Simulation summary

Q: What does r2SCAN+rVV10 give for α-copper indium selenide?
A: The density is 5.77 g/cm³, the cohesive energy is 3.58 eV/atom and the states at Fermi level is 0.002 per eV per atom.
In the lab, it shows a density of 5.77 g/cm³ (chalcopyrite) and a cohesive energy of 3.239 eV per atom (mass spectrometry).

Task: estimate the DFT (r2SCAN) result for Zr4Al3Pb2C5 in R3m, no. 160.
Answer: formation energy -0.58 eV per atom

Q: What does r2SCAN, quasi-harmonic to first order give for ReRuAlSi2 in I4mm, no. 107?
A: The mean linear thermal expansion at 300 K by r2SCAN is 6.7 10⁻⁶/K, the mean linear thermal expansion from 300 to 1000 K by r2SCAN is 7.4 10⁻⁶/K, the mean Grüneisen parameter at 300 K by r2SCAN is 1.70, the thermal pressure coefficient at 300 K by r2SCAN is 4.56 MPa/K, the thermal expansion along a at 300 K by r2SCAN is 6.7 10⁻⁶/K and the thermal expansion along b at 300 K by r2SCAN is 6.7 10⁻⁶/K.

Q: What does r2SCAN+rVV10 give for HoErWB6 in P6mm, no. 183?
A: The density is 10.33 g/cm³, the energy above competing phases is 72 meV/atom and the states at Fermi level is 0.13 per eV per atom.